Calculated properties

derived from AMSET without the carriers' screening of phonons (r2SCAN's bands fitted to HSE06's, with spin-orbit coupling), and from the phonons' Boltzmann equation (r2SCAN+rVV10) predicts that ordered SnTe$_{0.25}$S$_{0.75}$ in Pm has a maximum n-type thermoelectric figure of merit at 600 K (κ$_L$ scaled from 300 K) of 0.941.

derived from AMSET without the carriers' screening of phonons (r2SCAN's bands fitted to HSE06's, with spin-orbit coupling), and from the phonons' Boltzmann equation (r2SCAN) predicts that wurtz-stannite AgCd$_2$GaS$_4$ has a maximum n-type thermoelectric figure of merit at 600 K (κ$_L$ scaled from 300 K) of 0.206.

derived from AMSET without the carriers' screening of phonons (r2SCAN's bands fitted to HSE06's, with spin-orbit coupling), and from the phonons' Boltzmann equation (r2SCAN) gives Li$_2$SiS$_3$ in Cmc2$_1$ a maximum n-type thermoelectric figure of merit at 600 K (κ$_L$ scaled from 300 K) of 0.134.

derived from AMSET without the carriers' screening of phonons (r2SCAN's bands fitted to HSE06's, with spin-orbit coupling), and from the phonons' Boltzmann equation (r2SCAN) gives chalcopyrite-type ZnGeP$_2$ a maximum n-type thermoelectric figure of merit at 600 K (κ$_L$ scaled from 300 K) of 0.1884.

derived from AMSET without the carriers' screening of phonons (r2SCAN's bands fitted to HSE06's, with spin-orbit coupling), and from the phonons' Boltzmann equation (r2SCAN+rVV10) predicts that Cu2ZrSe3 in C2/m has a maximum n-type thermoelectric figure of merit at 600 K (κ$_L$ scaled from 300 K) of 0.62.

derived from AMSET without the carriers' screening of phonons (r2SCAN's bands fitted to HSE06's, with spin-orbit coupling), and from the phonons' Boltzmann equation (r2SCAN) predicts that CaPdP$_2$O$_7$ in Imma has a maximum n-type thermoelectric figure of merit at 600 K (κ$_L$ scaled from 300 K) of 0.0109.

derived from AMSET without the carriers' screening of phonons (r2SCAN's bands fitted to HSE06's, with spin-orbit coupling), and from the phonons' Boltzmann equation (r2SCAN+rVV10) predicts that Bi$_2$TeS$_2$ in R3m has a maximum n-type thermoelectric figure of merit at 600 K (κ$_L$ scaled from 300 K) of 0.218.

derived from AMSET without the carriers' screening of phonons (r2SCAN's bands fitted to HSE06's, with spin-orbit coupling), and from the phonons' Boltzmann equation (r2SCAN+rVV10) predicts that Rb2SiAs2 in Ibam has a maximum n-type thermoelectric figure of merit at 600 K (κ$_L$ scaled from 300 K) of 0.419.

derived from AMSET without the carriers' screening of phonons (r2SCAN's bands fitted to HSE06's, with spin-orbit coupling), and from the phonons' Boltzmann equation (r2SCAN+rVV10) gives CdAlSbS in R3m a maximum n-type thermoelectric figure of merit at 600 K (κ$_L$ scaled from 300 K) of 0.078.

derived from AMSET without the carriers' screening of phonons (r2SCAN's bands fitted to HSE06's, with spin-orbit coupling), and from the phonons' Boltzmann equation (r2SCAN) predicts that Al2SiTe in I-42d has a maximum n-type thermoelectric figure of merit at 600 K (κ$_L$ scaled from 300 K) of 0.2.

derived from AMSET without the carriers' screening of phonons (r2SCAN's bands fitted to HSE06's, with spin-orbit coupling), and from the phonons' Boltzmann equation (r2SCAN+rVV10) gives In$_4$Se$_3$ in Pnnm a maximum n-type thermoelectric figure of merit at 600 K (κ$_L$ scaled from 300 K) of 0.59.

derived from AMSET without the carriers' screening of phonons (r2SCAN's bands fitted to HSE06's, with spin-orbit coupling), and from the phonons' Boltzmann equation (r2SCAN) predicts that Ag3TaS4 in P-43m has a maximum n-type thermoelectric figure of merit at 600 K (κ$_L$ scaled from 300 K) of 0.3255.

derived from AMSET without the carriers' screening of phonons (r2SCAN's bands fitted to HSE06's, with spin-orbit coupling), and from the phonons' Boltzmann equation (r2SCAN+rVV10) predicts that Hf$_2$N$_2$S in Immm has a maximum n-type thermoelectric figure of merit at 600 K (κ$_L$ scaled from 300 K) of 0.121.

derived from AMSET without the carriers' screening of phonons (r2SCAN's bands fitted to HSE06's, with spin-orbit coupling), and from the phonons' Boltzmann equation (r2SCAN) predicts that Ag$_2$MgSiSe$_3$S in Cm has a maximum n-type thermoelectric figure of merit at 600 K (κ$_L$ scaled from 300 K) of 0.476.

derived from AMSET without the carriers' screening of phonons (r2SCAN's bands fitted to HSE06's, with spin-orbit coupling), and from the phonons' Boltzmann equation (r2SCAN+rVV10) predicts that Li3As in P63/mmc has a maximum n-type thermoelectric figure of merit at 600 K (κ$_L$ scaled from 300 K) of 0.2385.

derived from AMSET without the carriers' screening of phonons (r2SCAN's bands fitted to HSE06's, with spin-orbit coupling), and from the phonons' Boltzmann equation (r2SCAN) gives Ag$_2$MgGeSe$_4$ in I$\bar{4}$ a maximum n-type thermoelectric figure of merit at 600 K (κ$_L$ scaled from 300 K) of 0.67.